Relaxed structures from a DFT study of N on P's site at the B core of the 30° Shockley partial in BP (F-43m)

They can include metastable forms and reference structures, such as a clean host or a free molecule. Learned potentials proposed many of the starting structures, and made any amorphous part.

The defect in the dipole's cell (B288NP287), relaxed in r2SCAN:
576
Lattice="17.1489 -15.7539 0.7958 16.2748 15.7539 -0.6512 0 0 12.8304" pbc="T T T"
P 10.005 7.541 -0.246
B 23.012 8.147 -0.174
B 11.877 8.192 -0.155
P 13.773 4.909 -0.102
P 19.362 4.906 -0.069
B 15.629 5.56 -0.081
B 21.217 5.568 -0.104
P 15.611 7.524 -0.094
P 21.167 7.515 -0.128
B 17.466 8.174 -0.089
P 17.47 10.137 -0.068
P 11.892 10.17 -0.135
B 13.769 10.809 -0.076
B 19.321 10.785 -0.086
P 17.548 2.289 -0.013
B 13.818 2.944 -0.048
B 19.384 2.947 -0.036
P 19.343 12.749 -0.035
P 13.813 12.777 -0.013
B 15.689 13.43 0.011
P 10.334 -0.37 0.146
P 15.792 -0.333 0.086
B 12.126 0.313 0.075
B 17.622 0.325 0.067
B 10.367 -2.348 0.243
B 21.469 -2.277 0.212
P 23.418 -5.544 0.361
B 8.58 -5.033 0.38
B 25.288 -4.858 0.45
P 8.58 -3.121 0.374
P 25.29 -2.851 0.407
P 6.731 -5.656 0.482
B 4.907 -2.354 0.573
B 27.201 -2.234 0.73
P 4.957 -0.358 0.704
B 3.175 0.329 0.787
P 32.963 -0.336 0.926
B 31.148 0.338 0.97
P 3.362 2.308 0.957
B 5.262 2.95 1.032
P 27.352 -0.252 1.092
P 5.303 4.922 1.101
B 27.598 3.027 1.221
P 27.56 4.959 1.279
B 7.186 5.553 1.256
B 9.069 8.216 1.323
P 9.144 2.24 1.43
P 25.755 2.463 1.428
P 10.963 4.902 1.424
P 23.951 7.5 1.424
B 11.002 2.929 1.489
B 22.143 2.967 1.509
P 16.565 4.905 1.532
P 22.157 4.916 1.508
B 12.826 5.563 1.482
B 18.412 5.558 1.523
P 12.814 7.534 1.465
P 18.391 7.517 1.51
B 14.679 8.182 1.505
B 20.238 8.168 1.483
P 20.235 10.122 1.499
P 14.69 10.15 1.528
B 16.552 10.799 1.545
P 7.674 -0.545 1.598
B 20.408 0.336 1.643
P 14.763 2.287 1.581
P 20.321 2.296 1.567
B 16.607 2.943 1.578
B 24.06 5.52 1.597
P 16.591 12.765 1.603
B 18.448 13.422 1.595
B 16.82 -12.771 1.746
P 13.025 -0.344 1.712
P 18.577 -0.329 1.674
P 24.076 -0.254 1.668
B 9.383 0.29 1.715
B 14.855 0.323 1.681
P 14.964 -13.432 1.753
P 16.86 -10.807 1.807
B 18.723 -10.154 1.824
P 18.742 -8.186 1.848
B 15.027 -7.534 1.845
P 15.016 -5.574 1.833
B 16.862 -4.915 1.823
P 11.288 -2.983 1.849
P 16.822 -2.952 1.776
B 13.111 -2.309 1.789
B 18.666 -2.292 1.773
B 13.149 -10.14 1.872
P 13.179 -8.192 1.875
B 20.606 -7.533 1.889
P 20.601 -5.56 1.872
B 11.317 -4.943 1.887
B 22.463 -4.894 1.931
P 22.433 -2.918 1.864
B 24.285 -2.216 1.923
P 24.352 -8.208 2.03
B 9.496 -7.564 1.972
P 9.491 -5.625 1.976
B 7.65 -2.441 1.965
B 25.741 0.596 1.997
P 26.231 -5.544 2.097
B 5.803 -4.99 2.097
P 5.813 -3.044 2.127
B 28.113 -4.911 2.252
P 28.148 -2.933 2.32
B 6.028 0.292 2.278
B 30.052 -2.308 2.394
P 2.266 -0.344 2.374
B 0.448 0.331 2.418
P 30.237 -0.328 2.559
B 28.459 0.351 2.635
P 6.213 2.258 2.628
P 28.508 2.342 2.775
B 8.13 2.868 2.941
P 8.132 4.871 2.904
B 26.456 5.537 2.899
B 24.863 3.366 2.98
N 24.847 5.003 2.968
B 10.005 5.55 2.992
P 10.005 7.542 2.961
B 23.008 8.179 3.011
P 11.96 2.276 3.141
P 23.087 2.396 3.111
P 13.77 4.907 3.106
P 19.343 4.906 3.125
B 15.627 5.56 3.126
B 21.18 5.562 3.082
P 15.61 7.525 3.113
P 21.165 7.518 3.072
B 11.876 8.194 3.053
B 17.465 8.175 3.117
P 17.472 10.139 3.138
P 11.89 10.173 3.073
B 13.766 10.811 3.134
B 19.325 10.789 3.12
B 23.108 0.391 3.218
P 17.55 2.287 3.193
B 13.813 2.941 3.161
B 19.385 2.945 3.167
P 13.807 12.779 3.199
P 19.359 12.754 3.169
B 15.681 13.431 3.224
P 17.724 -13.438 3.338
P 15.806 -0.335 3.289
P 21.315 -0.294 3.282
B 12.067 0.313 3.304
B 17.638 0.324 3.269
B 14.068 -12.758 3.384
B 19.597 -12.777 3.364
P 14.087 -10.799 3.437
P 19.646 -10.81 3.428
B 15.94 -10.147 3.42
P 15.956 -8.185 3.442
B 17.811 -7.53 3.447
P 17.801 -5.565 3.435
B 14.079 -4.933 3.436
P 14.045 -2.967 3.394
P 19.616 -2.94 3.402
B 15.88 -2.301 3.368
B 21.465 -2.264 3.423
P 10.233 -0.375 3.375
B 21.521 -10.165 3.489
P 21.543 -8.188 3.509
B 12.239 -7.572 3.487
P 12.237 -5.604 3.479
B 19.655 -4.908 3.456
B 10.352 -2.332 3.454
P 10.378 -8.245 3.55
B 23.415 -7.535 3.6
P 23.42 -5.544 3.568
B 8.555 -4.964 3.592
P 8.541 -3.004 3.59
P 25.303 -2.862 3.607
P 6.721 -5.629 3.678
B 25.293 -4.863 3.654
B 4.94 -2.356 3.778
B 27.225 -2.244 3.918
P 5.078 -0.376 3.886
B 25.783 0.591 3.865
B 3.247 0.32 3.966
P 27.459 -0.266 4.186
P 32.94 -0.336 4.155
B 31.12 0.337 4.202
P 3.374 2.302 4.156
B 5.269 2.942 4.228
P 5.307 4.918 4.304
B 27.614 3.033 4.414
P 27.562 4.962 4.439
B 24.055 5.523 4.397
P 25.778 2.457 4.459
B 7.188 5.551 4.461
B 9.068 8.216 4.532
P 9.118 2.23 4.647
P 10.957 4.897 4.633
P 22.153 4.918 4.641
P 23.951 7.499 4.56
B 10.989 2.921 4.699
B 22.136 2.97 4.717
P 16.564 4.905 4.739
B 12.823 5.559 4.69
B 18.411 5.558 4.726
P 12.813 7.532 4.671
P 18.39 7.517 4.716
B 14.679 8.18 4.712
B 20.236 8.166 4.686
P 14.691 10.148 4.734
P 20.231 10.12 4.707
P 24.183 -0.247 4.764
P 14.766 2.287 4.785
P 20.315 2.298 4.78
B 16.609 2.943 4.784
B 16.554 10.798 4.751
P 16.595 12.764 4.806
B 18.454 13.421 4.797
P 13.042 -0.343 4.901
P 18.566 -0.329 4.897
B 14.865 0.323 4.875
B 20.389 0.336 4.872
P 14.957 -13.432 4.967
B 16.816 -12.77 4.958
P 16.857 -10.806 5.013
B 18.721 -10.152 5.032
B 13.147 -10.137 5.038
B 15.027 -7.533 5.049
P 15.015 -5.574 5.04
B 16.861 -4.915 5.03
P 11.292 -2.985 5.047
P 16.82 -2.952 4.985
B 13.114 -2.308 4.99
B 18.662 -2.292 4.983
B 9.275 0.278 4.985
P 13.18 -8.19 5.076
P 18.742 -8.184 5.055
B 20.607 -7.53 5.096
P 20.604 -5.557 5.078
B 11.319 -4.944 5.087
B 22.468 -4.889 5.135
P 22.444 -2.91 5.067
B 24.309 -2.21 5.111
P 24.352 -8.209 5.236
B 9.497 -7.565 5.161
P 9.492 -5.627 5.161
P 26.229 -5.543 5.306
B 5.797 -4.994 5.306
B 7.624 -2.434 5.262
P 5.799 -3.052 5.354
B 28.109 -4.909 5.462
P 28.141 -2.928 5.534
B 30.038 -2.304 5.609
P 2.294 -0.345 5.559
B 0.476 0.331 5.607
B 5.913 0.31 5.552
P 7.613 -0.541 5.665
P 30.153 -0.32 5.792
P 6.188 2.27 5.85
B 28.308 0.367 5.873
P 28.465 2.34 5.991
P 8.127 4.875 6.114
P 24.884 4.925 6.118
B 26.704 5.602 6.091
B 8.12 2.876 6.153
B 24.906 2.965 6.175
B 10.004 5.55 6.201
P 10.005 7.54 6.168
B 23.011 8.147 6.197
P 11.97 2.277 6.345
P 23.084 2.32 6.311
P 13.772 4.909 6.314
P 19.357 4.907 6.321
B 15.628 5.56 6.334
B 21.209 5.569 6.271
P 15.61 7.525 6.321
P 21.166 7.516 6.273
B 11.877 8.191 6.259
B 17.465 8.174 6.325
P 17.469 10.137 6.346
P 11.893 10.169 6.278
B 13.769 10.808 6.338
B 19.321 10.785 6.328
B 23.224 0.366 6.399
P 17.547 2.289 6.401
B 13.818 2.944 6.367
B 19.382 2.948 6.374
P 19.343 12.749 6.38
P 13.814 12.776 6.401
B 15.689 13.43 6.426
P 17.732 -13.438 6.541
P 15.792 -0.333 6.5
P 21.376 -0.314 6.469
B 12.126 0.313 6.49
B 17.622 0.325 6.481
B 14.046 -12.768 6.594
B 19.604 -12.779 6.566
P 14.067 -10.805 6.635
P 19.649 -10.812 6.632
B 15.929 -10.151 6.621
P 15.952 -8.188 6.648
P 17.8 -5.567 6.642
B 14.084 -4.921 6.644
P 14.044 -2.959 6.602
P 19.617 -2.943 6.607
B 15.879 -2.297 6.576
B 21.469 -2.277 6.627
P 10.334 -0.37 6.56
B 21.524 -10.169 6.694
P 21.544 -8.19 6.715
B 12.259 -7.541 6.694
B 17.808 -7.533 6.654
P 12.246 -5.585 6.686
B 19.655 -4.91 6.662
B 10.367 -2.348 6.657
P 10.42 -8.203 6.753
B 23.415 -7.536 6.806
P 23.418 -5.545 6.776
B 8.581 -5.033 6.791
P 8.58 -3.121 6.788
P 25.293 -2.854 6.822
P 6.73 -5.656 6.869
B 25.289 -4.86 6.864
B 4.907 -2.354 6.988
B 27.21 -2.249 7.145
P 4.957 -0.358 7.12
B 3.175 0.329 7.202
P 32.963 -0.336 7.34
B 31.147 0.337 7.383
P 3.361 2.308 7.372
B 5.262 2.95 7.447
P 27.365 -0.281 7.504
P 5.302 4.922 7.517
B 27.599 3.024 7.645
P 27.616 4.963 7.674
B 7.185 5.553 7.671
B 9.068 8.214 7.738
P 9.144 2.239 7.846
P 25.769 2.394 7.824
P 10.963 4.902 7.84
B 23.938 5.604 7.763
P 23.928 7.537 7.79
B 11.002 2.929 7.905
B 22.145 2.967 7.918
P 16.57 4.906 7.944
P 22.115 4.924 7.875
B 12.827 5.563 7.898
B 18.422 5.558 7.931
P 12.815 7.535 7.88
P 18.394 7.517 7.923
B 14.68 8.182 7.921
B 20.241 8.166 7.893
P 14.69 10.15 7.944
P 20.237 10.12 7.911
P 7.674 -0.546 8.013
P 14.765 2.288 7.996
P 20.32 2.297 7.979
B 16.609 2.943 7.993
B 16.553 10.798 7.961
P 16.591 12.765 8.019
B 18.449 13.42 8.011
P 13.026 -0.343 8.127
P 18.575 -0.329 8.088
P 24.075 -0.272 8.082
B 9.383 0.289 8.13
B 14.856 0.324 8.096
B 20.406 0.334 8.057
P 14.964 -13.432 8.167
B 16.82 -12.772 8.16
P 16.856 -10.808 8.217
B 18.72 -10.155 8.236
P 15.019 -5.571 8.247
B 16.863 -4.914 8.237
P 16.822 -2.951 8.191
B 13.112 -2.307 8.203
B 18.665 -2.293 8.188
B 13.179 -10.141 8.268
P 13.187 -8.187 8.286
P 18.741 -8.187 8.262
B 15.031 -7.531 8.258
B 20.604 -7.535 8.303
P 20.599 -5.563 8.286
B 11.319 -4.941 8.301
B 22.46 -4.899 8.345
P 11.289 -2.982 8.263
P 22.429 -2.926 8.278
B 24.282 -2.229 8.337
P 24.351 -8.209 8.445
B 9.499 -7.568 8.382
P 9.491 -5.627 8.389
B 7.651 -2.443 8.379
B 25.763 0.536 8.402
P 26.232 -5.547 8.512
B 5.807 -5.001 8.504
P 5.815 -3.051 8.539
B 28.116 -4.918 8.667
P 28.154 -2.946 8.735
B 6.027 0.291 8.694
B 30.056 -2.312 8.81
P 2.265 -0.345 8.789
B 0.448 0.331 8.834
P 30.243 -0.332 8.974
P 6.213 2.257 9.043
B 28.465 0.339 9.05
P 28.512 2.333 9.191
P 8.131 4.871 9.319
B 26.699 5.614 9.297
B 8.13 2.867 9.356
B 24.842 3.112 9.392
P 24.845 5.01 9.386
B 10.005 5.55 9.408
P 10.005 7.541 9.377
B 23.007 8.17 9.427
P 23.058 2.334 9.528
P 13.774 4.908 9.522
P 19.35 4.907 9.54
B 15.634 5.56 9.542
B 21.189 5.566 9.497
P 15.613 7.524 9.529
P 21.164 7.519 9.487
B 11.877 8.192 9.47
B 17.47 8.173 9.533
P 11.891 10.171 9.49
B 19.329 10.786 9.535
B 23.09 0.356 9.633
P 11.961 2.276 9.556
P 17.553 2.289 9.608
B 13.814 2.942 9.577
B 19.389 2.947 9.583
P 17.474 10.138 9.553
B 13.767 10.809 9.55
P 13.809 12.777 9.616
P 19.36 12.751 9.584
B 15.682 13.43 9.64
P 15.808 -0.332 9.705
P 21.304 -0.315 9.696
B 12.068 0.313 9.719
B 17.64 0.326 9.685
P 17.723 -13.438 9.753
B 14.072 -12.761 9.799
B 19.597 -12.778 9.779
P 19.642 -10.811 9.843
B 15.945 -10.148 9.835
P 14.05 -2.959 9.809
P 19.611 -2.948 9.817
B 15.884 -2.296 9.783
B 21.457 -2.279 9.838
P 10.233 -0.376 9.79
P 14.097 -10.801 9.852
B 21.519 -10.166 9.904
P 15.957 -8.186 9.857
P 21.542 -8.19 9.924
B 12.264 -7.538 9.902
B 17.81 -7.532 9.862
P 12.253 -5.585 9.894
P 17.799 -5.568 9.85
B 14.089 -4.92 9.852
B 19.652 -4.913 9.871
B 10.352 -2.333 9.869
P 10.426 -8.204 9.963
B 23.414 -7.537 10.015
P 23.419 -5.547 9.983
B 8.556 -4.968 10.007
P 8.541 -3.006 10.005
P 25.304 -2.869 10.023
P 6.722 -5.636 10.092
B 25.293 -4.867 10.069
B 4.943 -2.365 10.194
B 27.234 -2.262 10.333
P 5.079 -0.381 10.302
B 25.799 0.532 10.289
B 3.248 0.318 10.381
P 27.477 -0.295 10.603
P 32.941 -0.336 10.571
B 31.122 0.336 10.619
P 3.375 2.301 10.572
B 5.269 2.941 10.644
P 5.306 4.918 10.719
B 27.614 3.03 10.82
P 25.794 2.389 10.893
P 27.622 4.966 10.871
B 7.188 5.551 10.876
B 9.068 8.216 10.948
P 10.958 4.897 11.048
B 23.938 5.605 11.05
P 23.928 7.538 11.025
P 9.118 2.23 11.062
B 10.99 2.921 11.114
B 22.141 2.968 11.139
P 22.114 4.925 11.103
B 12.825 5.559 11.105
B 18.425 5.558 11.15
P 12.814 7.531 11.088
P 18.394 7.516 11.134
B 14.68 8.18 11.128
B 20.24 8.164 11.107
P 20.234 10.117 11.125
P 24.18 -0.266 11.179
P 14.768 2.288 11.201
P 20.317 2.297 11.197
B 16.612 2.943 11.2
P 16.573 4.905 11.158
P 14.692 10.147 11.15
B 16.556 10.797 11.167
P 16.595 12.763 11.222
B 18.455 13.42 11.213
P 13.043 -0.342 11.316
P 18.566 -0.329 11.313
B 14.867 0.324 11.291
B 20.389 0.333 11.288
P 14.959 -13.432 11.383
B 16.817 -12.771 11.375
P 16.855 -10.807 11.433
B 18.72 -10.153 11.45
B 16.863 -4.914 11.446
P 16.821 -2.951 11.401
B 13.116 -2.307 11.406
B 18.662 -2.293 11.399
B 9.275 0.278 11.4
B 13.183 -10.138 11.473
P 13.188 -8.186 11.495
P 18.741 -8.185 11.471
B 15.032 -7.53 11.467
B 20.605 -7.532 11.512
P 15.018 -5.571 11.457
P 20.602 -5.56 11.494
B 11.321 -4.942 11.503
P 11.292 -2.983 11.463
P 22.44 -2.918 11.482
B 24.304 -2.222 11.528
B 9.499 -7.57 11.582
P 9.493 -5.629 11.579
B 22.466 -4.894 11.551
P 24.352 -8.209 11.652
P 26.229 -5.543 11.723
B 5.802 -5.006 11.73
B 7.624 -2.436 11.678
P 5.802 -3.059 11.772
B 28.109 -4.91 11.882
P 28.141 -2.93 11.954
B 30.039 -2.305 12.025
P 2.295 -0.346 11.974
B 0.477 0.331 12.023
B 5.913 0.309 11.967
P 7.613 -0.542 12.08
P 30.155 -0.321 12.21
B 28.312 0.366 12.289
P 6.188 2.27 12.264
P 28.467 2.341 12.402
P 8.127 4.875 12.529
B 26.703 5.601 12.502
B 8.12 2.876 12.568
B 24.906 2.967 12.591
P 24.884 4.926 12.644
B 10.004 5.55 12.616
P 23.085 2.318 12.731
B 23.226 0.365 12.814
P 11.97 2.277 12.76
P 21.377 -0.315 12.884
P 17.733 -13.438 12.957
B 14.048 -12.767 13.011
B 19.605 -12.779 12.981
P 19.649 -10.812 13.048
B 15.931 -10.151 13.049
P 14.045 -2.959 13.018
P 19.617 -2.943 13.023
B 15.879 -2.297 12.992
P 14.071 -10.805 13.07
B 21.524 -10.168 13.109
P 15.953 -8.188 13.067
P 21.544 -8.19 13.13
B 12.259 -7.541 13.112
B 17.809 -7.532 13.071
P 12.246 -5.586 13.103
P 17.8 -5.567 13.058
B 14.084 -4.921 13.06
B 19.655 -4.91 13.078
P 10.419 -8.204 13.173
B 23.415 -7.535 13.222
